Relaxed structures from a DFT study of interstitial B at the (011) twin boundary in MnP-type NiSi

They can include metastable forms and reference structures, such as a clean host or a free molecule. Learned potentials proposed many of the starting structures, and made any amorphous part.

A periodic cell (80 Ni and 80 Si atoms), relaxed in r2SCAN with the first 24 atoms held:
160
Lattice="5.111 6.4961 0 -5.111 6.4961 0 0 0 28.746" pbc="T T T"
Ni 1.278 2.086 0
Ni -1.278 2.733 0
Ni -1.278 5.334 0
Ni 3.833 5.334 0
Ni -3.833 5.981 0
Ni 1.278 5.981 0
Ni 1.278 8.582 0
Ni -1.278 9.229 0
Si -0.401 0.762 0.951
Si 0.401 4.01 0.951
Si -0.401 7.258 0.951
Si 0.401 10.507 0.951
Si -2.846 5.54 1.96
Si 2.265 5.54 1.96
Si -2.265 8.788 1.96
Si 2.846 8.788 1.96
Si -0.291 2.292 26.787
Si 0.291 5.54 26.787
Si -0.291 8.788 26.787
Si 0.291 12.036 26.787
Si -2.956 4.011 27.796
Si 2.155 4.01 27.796
Si -2.155 7.258 27.796
Si 2.956 7.258 27.796
Ni -1.218 4.208 2.684
Ni -3.894 7.459 2.68
Ni 1.22 7.46 2.684
Ni -1.218 10.704 2.676
Ni 1.316 3.66 3.067
Ni -1.315 6.909 3.061
Ni 3.793 6.91 3.068
Ni 1.316 10.158 3.071
Si -0.341 2.338 3.838
Si 0.352 5.592 3.827
Si -0.342 8.835 3.834
Si 0.339 12.086 3.83
Si -2.184 3.967 4.785
Si 2.924 3.975 4.778
Si -2.926 7.222 4.78
Si 2.186 7.228 4.789
Ni -1.237 5.923 5.547
Ni 1.245 2.673 5.591
Ni 3.868 5.927 5.583
Ni 1.243 9.169 5.596
Ni -1.31 2.084 5.918
Ni -3.799 5.333 5.897
Ni 1.327 5.342 5.907
Ni -1.316 8.578 5.903
Si 0.366 0.778 6.698
Si -0.356 4.048 6.673
Si 0.344 7.269 6.707
Si -0.388 10.529 6.67
Si -2.175 5.672 7.626
Si 2.923 5.658 7.673
Si -2.912 8.885 7.663
Si 2.216 8.884 7.66
Ni 1.227 10.844 8.335
Ni 1.247 4.34 8.409
Ni -1.239 7.611 8.456
Ni 3.89 7.596 8.453
Ni -1.267 3.797 8.749
Ni -3.783 6.996 8.774
Ni 1.305 7.002 8.773
Ni -1.326 10.257 8.763
Si 0.415 2.462 9.588
Si -0.378 5.726 9.644
Si 0.375 8.98 9.556
Si -0.352 12.182 9.582
Si -2.867 4.1 10.31
Si 2.192 4.107 10.515
Si 2.896 7.296 10.514
Si -2.222 7.295 10.566
Ni -1.192 2.671 11.189
Ni -3.9 6.028 11.308
Ni 1.225 6.015 11.31
Ni -1.253 9.275 11.273
Ni 1.317 8.688 11.647
Ni 3.772 5.466 11.687
Ni 1.322 2.324 11.761
Si -0.345 7.328 12.338
Si -0.29 0.906 12.415
Ni -2.485 4.256 12.405
Si 0.003 4.301 12.383
Si 0.255 10.604 12.447
Si 2.133 5.78 13.421
Si -2.145 9.042 13.416
Si -2.922 5.997 13.52
Si 2.958 8.909 13.504
Ni 1.249 3.809 14.294
Ni 3.837 7.041 14.412
Ni -1.232 7.135 14.387
Ni 1.264 10.302 14.449
Ni -1.278 10.963 14.364
Ni 1.29 7.688 14.458
Ni -3.839 7.763 14.483
Ni -1.285 4.474 14.554
Si 0.401 5.764 15.332
Si -0.398 2.538 15.38
Si -0.399 9.05 15.352
Si 0.407 12.277 15.354
Si 2.268 4.208 16.291
Si -2.859 4.25 16.396
Si -2.227 7.483 16.37
Si 2.847 7.486 16.373
Ni 1.231 2.299 17.087
Ni -1.204 5.543 17.105
Ni 3.882 5.555 17.072
Ni 1.217 8.819 17.089
Ni 1.319 6.094 17.447
Ni -1.311 2.859 17.489
Ni -3.789 6.12 17.478
Ni -1.315 9.368 17.472
Si -0.348 0.922 18.241
Si 0.37 4.165 18.236
Si -0.337 7.425 18.233
Si 0.345 10.686 18.243
Si -2.182 5.77 19.191
Si 2.923 5.769 19.173
Si -2.919 9.016 19.188
Si 2.183 9.024 19.189
Ni -1.236 3.822 19.981
Ni -3.867 7.066 19.983
Ni 1.243 7.068 19.978
Ni -1.238 10.32 19.98
Ni 1.323 4.406 20.317
Ni -1.312 7.655 20.316
Ni 3.793 7.655 20.314
Ni 1.318 10.904 20.325
Si 0.367 2.457 21.09
Si -0.359 5.705 21.091
Si 0.365 8.954 21.092
Si -0.366 12.204 21.092
Si -2.188 4.07 22.059
Si 2.921 4.067 22.057
Si -2.915 7.317 22.058
Si 2.195 7.316 22.057
Ni -1.236 2.12 22.829
Ni -3.871 5.369 22.83
Ni 1.241 5.369 22.831
Ni -1.235 8.616 22.831
Ni 1.316 2.705 23.17
Ni -1.312 5.953 23.17
Ni 3.797 5.953 23.171
Ni 1.317 9.202 23.169
Si 0.37 0.755 23.965
Si -0.368 4.002 23.965
Si 0.371 7.252 23.965
Si -0.367 10.499 23.964
Si -2.902 5.596 24.911
Si 2.209 5.597 24.912
Si -2.208 8.844 24.91
Si 2.904 8.844 24.909
Ni 1.24 3.666 25.68
Ni -1.238 6.914 25.681
Ni 3.873 6.914 25.681
Ni 1.24 10.162 25.68
Ni -1.337 4.214 26.066
Ni -3.772 7.462 26.067
Ni 1.339 7.463 26.068
Ni -1.337 10.71 26.066

A slab (1 B, 80 Ni and 80 Si atoms), relaxed in r2SCAN with the first 24 atoms held:
161
Lattice="5.111 6.4961 0 -5.111 6.4961 0 0 0 40.47" pbc="T T F"
Si -0.293 2.347 19.711
Si 0.298 5.595 19.711
Si -0.293 8.843 19.711
Si 0.298 12.091 19.711
Si -2.95 4.055 20.719
Si 2.161 4.055 20.719
Si -2.156 7.303 20.719
Si 2.955 7.303 20.719
Ni 1.278 2.13 21.662
Ni -1.276 2.772 21.68
Ni -1.273 5.379 21.662
Ni 3.838 5.378 21.662
Ni -3.829 6.02 21.68
Ni 1.282 6.02 21.68
Ni 1.278 8.627 21.662
Ni -1.276 9.268 21.68
Si -0.399 0.802 22.62
Si 0.404 4.05 22.62
Si -0.399 7.298 22.62
Si 0.404 10.546 22.62
Si -2.842 5.568 23.636
Si 2.269 5.568 23.636
Si -2.263 8.816 23.636
Si 2.848 8.816 23.636
Si -2.957 5.692 6.501
Si 2.154 5.692 6.501
Si -2.151 8.941 6.502
Si 2.96 8.941 6.502
Ni 1.283 3.745 7.285
Ni -1.279 6.993 7.284
Ni 3.832 6.993 7.284
Ni 1.283 10.241 7.285
Ni -1.344 4.382 7.513
Ni -3.764 7.63 7.512
Ni 1.347 7.63 7.512
Ni -1.344 10.878 7.513
Si -0.348 2.445 8.21
Si 0.351 5.693 8.21
Si -0.347 8.941 8.21
Si 0.351 12.189 8.21
Si -2.886 4.208 9.26
Si 2.225 4.208 9.261
Si -2.222 7.456 9.26
Si 2.889 7.456 9.26
Ni 1.233 2.274 10.026
Ni -1.229 5.522 10.026
Ni 3.882 5.522 10.026
Ni 1.233 8.77 10.026
Ni -1.306 2.849 10.343
Ni -3.802 6.098 10.344
Ni 1.309 6.098 10.344
Ni -1.306 9.346 10.343
Si -0.355 0.913 11.128
Si 0.359 4.161 11.128
Si -0.356 7.409 11.128
Si 0.359 10.657 11.128
Si -2.198 5.804 12.092
Si 2.913 5.804 12.092
Si -2.909 9.051 12.092
Si 2.202 9.051 12.092
Ni -1.237 3.86 12.881
Ni -3.87 7.108 12.881
Ni 1.241 7.109 12.881
Ni -1.237 10.357 12.881
Ni 1.318 4.445 13.208
Ni -1.314 7.693 13.207
Ni 3.797 7.693 13.208
Ni 1.318 10.941 13.207
Si 0.364 2.501 13.997
Si -0.36 5.749 13.997
Si 0.364 8.997 13.997
Si -0.36 12.245 13.997
Si -2.194 4.111 14.961
Si 2.917 4.112 14.961
Si -2.912 7.359 14.961
Si 2.199 7.359 14.962
Ni -1.237 2.166 15.737
Ni -3.87 5.414 15.737
Ni 1.241 5.414 15.737
Ni -1.237 8.662 15.737
Ni 1.317 2.747 16.084
Ni -1.312 5.995 16.084
Ni 3.799 5.995 16.084
Ni 1.317 9.243 16.084
Si 0.368 0.8 16.875
Si -0.363 4.048 16.875
Si 0.368 7.296 16.875
Si -0.363 10.544 16.875
Si -2.904 5.647 17.825
Si 2.208 5.647 17.824
Si -2.203 8.895 17.825
Si 2.908 8.895 17.825
Ni 1.242 3.716 18.601
Ni -1.238 6.963 18.601
Ni 3.873 6.964 18.6
Ni 1.242 10.212 18.601
Ni -1.334 4.27 18.976
Ni -3.773 7.518 18.976
Ni 1.338 7.518 18.976
Ni -1.334 10.766 18.976
Ni -1.215 4.24 24.362
Ni -3.891 7.487 24.356
Ni 1.221 7.488 24.356
Ni -1.216 10.737 24.365
Ni 1.319 3.693 24.744
Ni -1.313 6.939 24.743
Ni 3.799 6.94 24.747
Ni 1.316 10.186 24.74
Si -0.339 2.372 25.516
Si 0.35 5.621 25.515
Si -0.345 8.867 25.514
Si 0.348 12.115 25.52
Si -2.188 4.019 26.465
Si 2.923 4.023 26.473
Si -2.924 7.269 26.465
Si 2.19 7.268 26.465
Ni 1.242 2.718 27.271
Ni -1.238 5.968 27.255
Ni 3.871 5.968 27.277
Ni 1.239 9.214 27.255
Ni -1.313 2.133 27.596
Ni -3.795 5.385 27.602
Ni 1.32 5.39 27.605
Ni -1.321 8.633 27.597
Si 0.366 0.834 28.391
Si -0.35 4.083 28.377
Si 0.355 7.334 28.377
Si -0.356 10.571 28.385
Si -2.195 5.714 29.328
Si 2.193 8.951 29.334
Si 2.915 5.692 29.358
Si -2.91 8.969 29.358
Ni 3.858 7.631 30.124
Ni -1.248 7.651 30.13
Ni 1.241 10.903 30.116
Ni 1.244 4.401 30.165
Ni -1.329 3.819 30.434
Ni 1.327 7.071 30.448
Ni -3.772 7.071 30.474
Ni -1.313 10.32 30.472
Si 0.313 2.495 31.193
Si -0.37 5.778 31.198
Si 0.339 8.997 31.238
Si -0.319 12.259 31.252
Si -2.911 4.052 32.173
Si 2.274 4.04 32.297
Si -2.194 7.343 32.309
Si 2.927 7.279 32.288
Ni 1.189 5.921 32.922
Ni -3.836 5.987 32.987
Ni -1.17 9.243 33.042
Ni -1.194 2.801 33.095
Ni 1.231 2.181 33.193
B 0.378 4.059 33.219
Ni 3.848 5.371 33.25
Ni 1.35 8.619 33.223
Ni -1.215 5.318 33.285
Si -0.363 0.808 33.998
Si -0.327 7.297 33.951
Si 0.341 10.581 34.083
Si -2.541 4.05 34.666

A slab (80 Ni and 80 Si atoms), relaxed in r2SCAN with the first 24 atoms held:
160
Lattice="5.111 6.4961 0 -5.111 6.4961 0 0 0 40.47" pbc="T T F"
Si -0.293 2.347 19.711
Si 0.298 5.595 19.711
Si -0.293 8.843 19.711
Si 0.298 12.091 19.711
Si -2.95 4.055 20.719
Si 2.161 4.055 20.719
Si -2.156 7.303 20.719
Si 2.955 7.303 20.719
Ni 1.278 2.13 21.662
Ni -1.276 2.772 21.68
Ni -1.273 5.379 21.662
Ni 3.838 5.378 21.662
Ni -3.829 6.02 21.68
Ni 1.282 6.02 21.68
Ni 1.278 8.627 21.662
Ni -1.276 9.268 21.68
Si -0.399 0.802 22.62
Si 0.404 4.05 22.62
Si -0.399 7.298 22.62
Si 0.404 10.546 22.62
Si -2.842 5.568 23.636
Si 2.269 5.568 23.636
Si -2.263 8.816 23.636
Si 2.848 8.816 23.636
Si -2.956 5.706 6.5
Si 2.155 5.706 6.501
Si -2.151 8.955 6.502
Si 2.961 8.955 6.502
Ni 1.283 3.76 7.285
Ni -1.279 7.008 7.284
Ni 3.832 7.008 7.284
Ni 1.283 10.256 7.285
Ni -1.343 4.397 7.514
Ni -3.763 7.645 7.513
Ni 1.348 7.645 7.513
Ni -1.343 10.893 7.514
Si -0.347 2.459 8.21
Si 0.352 5.708 8.21
Si -0.347 8.955 8.21
Si 0.352 12.204 8.21
Si -2.885 4.222 9.26
Si 2.226 4.222 9.26
Si -2.221 7.469 9.26
Si 2.89 7.47 9.26
Ni 1.233 2.288 10.026
Ni -1.228 5.536 10.026
Ni 3.883 5.536 10.026
Ni 1.233 8.784 10.026
Ni -1.305 2.863 10.343
Ni -3.801 6.111 10.344
Ni 1.31 6.111 10.344
Ni -1.305 9.359 10.343
Si -0.355 0.926 11.128
Si 0.36 4.174 11.128
Si -0.355 7.422 11.128
Si 0.36 10.67 11.128
Si -2.197 5.815 12.092
Si 2.914 5.815 12.092
Si -2.909 9.063 12.092
Si 2.202 9.062 12.092
Ni -1.236 3.871 12.881
Ni -3.87 7.119 12.88
Ni 1.241 7.12 12.88
Ni -1.236 10.368 12.88
Ni 1.319 4.456 13.207
Ni -1.314 7.704 13.208
Ni 3.797 7.704 13.208
Ni 1.319 10.952 13.207
Si 0.365 2.511 13.997
Si -0.36 5.759 13.997
Si 0.365 9.007 13.997
Si -0.36 12.255 13.997
Si -2.194 4.119 14.961
Si 2.917 4.119 14.961
Si -2.912 7.366 14.961
Si 2.199 7.367 14.961
Ni -1.236 2.173 15.737
Ni -3.87 5.421 15.737
Ni 1.241 5.421 15.736
Ni -1.236 8.669 15.737
Ni 1.317 2.753 16.084
Ni -1.312 6.001 16.084
Ni 3.799 6.001 16.084
Ni 1.317 9.249 16.084
Si 0.368 0.806 16.876
Si -0.363 4.054 16.876
Si 0.368 7.303 16.876
Si -0.363 10.55 16.876
Si -2.903 5.649 17.824
Si 2.208 5.649 17.824
Si -2.203 8.897 17.824
Si 2.908 8.897 17.824
Ni 1.242 3.717 18.601
Ni -1.237 6.965 18.6
Ni 3.874 6.965 18.6
Ni 1.242 10.214 18.601
Ni -1.334 4.271 18.977
Ni -3.772 7.519 18.977
Ni 1.339 7.519 18.978
Ni -1.334 10.767 18.977
Ni -1.215 4.239 24.359
Ni -3.891 7.485 24.354
Ni 1.222 7.487 24.356
Ni -1.216 10.738 24.363
Ni 1.321 3.692 24.742
Ni -1.313 6.939 24.744
Ni 3.799 6.941 24.749
Ni 1.317 10.187 24.741
Si -0.336 2.372 25.513
Si 0.35 5.619 25.514
Si -0.345 8.868 25.508
Si 0.344 12.113 25.52
Si -2.186 4.011 26.464
Si 2.925 4.017 26.47
Si -2.929 7.255 26.464
Si 2.189 7.262 26.466
Ni 1.247 2.711 27.268
Ni -1.238 5.961 27.252
Ni 3.869 5.96 27.281
Ni 1.235 9.21 27.251
Ni -1.31 2.123 27.587
Ni -3.8 5.37 27.597
Ni 1.323 5.383 27.599
Ni -1.325 8.62 27.584
Si 0.373 0.825 28.388
Si -0.343 4.073 28.366
Si 0.349 7.325 28.366
Si -0.376 10.557 28.394
Si -2.186 5.684 29.33
Si 2.199 8.928 29.323
Si 2.91 5.68 29.364
Si -2.91 8.95 29.361
Ni 1.242 4.383 30.15
Ni -1.252 7.61 30.122
Ni 3.876 7.621 30.105
Ni 1.239 10.879 30.07
Ni -1.304 3.788 30.416
Ni 1.31 7.059 30.418
Ni -3.775 7.054 30.466
Ni -1.348 10.311 30.49
Si 0.341 2.509 31.249
Si -0.331 5.713 31.247
Si 0.31 8.984 31.22
Si -0.311 12.228 31.223
Si -2.891 4.028 32.094
Si 2.919 7.264 32.226
Si -2.184 7.254 32.27
Si 2.097 4.002 32.411
Ni 1.244 6.019 32.866
Ni -1.246 2.684 32.975
Ni -3.867 5.904 32.983
Ni -1.205 9.202 32.998
Ni 1.326 2.007 33.132
Ni 3.822 5.315 33.181
Ni -1.312 5.358 33.248
Ni 1.329 8.623 33.192
Si -0.362 0.78 33.891
Si -0.314 7.251 33.905
Si 0.303 10.526 34.051
Si -2.532 3.947 34.527
